Calculated properties

r2SCAN gives Nd$_5$Sb$_3$ (P6$_3$/mcm) an electrical resistivity at 300 K of 70.5 μΩ-cm. r2SCAN gives rock-salt scandium monoselenide an electrical resistivity at 300 K of 55.8 μΩ-cm. PBEsol predicts that BaMg$_2$Si$_2$ (I4/mmm) has an electrical resistivity at 300 K of 44.0 μΩ-cm. r2SCAN gives Ni3Sn7 (Im-3m) an electrical resistivity at 300 K of 63.4 μΩ-cm. PBEsol gives Pd$_7$ZnP$_2$ (I4/mmm) an electrical resistivity at 300 K of 15.5 μΩ-cm. r2SCAN predicts that Ti4AlBN2 (P63/mmc) has an electrical resistivity at 300 K of 33.9 μΩ-cm. r2SCAN predicts that Tb$_3$Dy$_2$Te$_6$ (C2/m) has an electrical resistivity at 300 K of 40.9 μΩ-cm. r2SCAN gives B2 ScIr (Pm-3m) an electrical resistivity at 300 K of 3.1 μΩ-cm. PBEsol gives ZrNbTc (P4/nmm) an electrical resistivity at 300 K of 18.8 μΩ-cm. r2SCAN predicts that Nd$_3$Co$_2$B$_2$N$_3$ (I4/mmm) has an electrical resistivity at 300 K of 42.0 μΩ-cm. r2SCAN gives La$_7$Ni$_{16}$ (I-42m) an electrical resistivity at 300 K of 164.9 μΩ-cm. PBEsol predicts that V2SiC (P63/mmc) has an electrical resistivity at 300 K of 23.1 μΩ-cm. r2SCAN predicts that Sc$_3$P$_2$Te (P6$_3$/mmc) has an electrical resistivity at 300 K of 18.6 μΩ-cm. r2SCAN predicts that Nb$_3$AlC$_2$ (P6$_3$/mmc) has an electrical resistivity at 300 K of 57.9 μΩ-cm. PBEsol predicts that BaPtAs$_2$ (Cmcm) has an electrical resistivity at 300 K of 32.9 μΩ-cm. PBEsol predicts that Hf4CN3 (R-3m) has an electrical resistivity at 300 K of 12.9 μΩ-cm. PBEsol predicts that ZrAl$_4$C$_4$ (P-3m1) has an electrical resistivity at 300 K of 56.8 μΩ-cm. r2SCAN gives Th$_2$CuC$_2$ (I4/mmm) an electrical resistivity at 300 K of 32.4 μΩ-cm. r2SCAN predicts that NdPt$_3$B (P4mm) has an electrical resistivity at 300 K of 8.3 μΩ-cm. PBEsol predicts that ScTi2N3 (I4/mmm) has an electrical resistivity at 300 K of 22.1 μΩ-cm. PBEsol predicts that Tb$_2$PtAl$_4$Ge$_2$ (I4/mmm) has an electrical resistivity at 300 K of 26.9 μΩ-cm. r2SCAN predicts that BiZr$_4$Te$_3$ (Pmmn) has an electrical resistivity at 300 K of 61.0 μΩ-cm. PBEsol predicts that MoPt2Si3 (Pmc21) has an electrical resistivity at 300 K of 21.1 μΩ-cm. r2SCAN predicts that Ti$_2$GeC MAX phase (P6$_3$/mmc) has an electrical resistivity at 300 K of 18.6 μΩ-cm. Experimentally, it has a resistivity of 30 μΩ cm (211 MAX phase, 300 K). r2SCAN predicts that ThMgCd$_4$ (P6/mmm) has an electrical resistivity at 300 K of 23.3 μΩ-cm. PBEsol gives BaNb$_7$O$_9$ (P4/mmm) an electrical resistivity at 300 K of 33.7 μΩ-cm. r2SCAN predicts that Ho$_3$P$_2$S (Immm) has an electrical resistivity at 300 K of 14.3 μΩ-cm. r2SCAN predicts that CaPd$_5$Si (P4/mmm) has an electrical resistivity at 300 K of 7.7 μΩ-cm. r2SCAN gives La$_6$TbSe$_8$ (Fm-3m) an electrical resistivity at 300 K of 35.3 μΩ-cm. r2SCAN gives Th$_2$NiC$_2$ (I4/mmm) an electrical resistivity at 300 K of 28.3 μΩ-cm. PBEsol gives Y$_5$GeS$_4$ (I4/m) an electrical resistivity at 300 K of 21.7 μΩ-cm. r2SCAN predicts that dizirconium silicide (I4/mcm) has an electrical resistivity at 300 K of 20.3 μΩ-cm. When it is measured, the resistivity is 49.4 μΩ cm (tetragonal).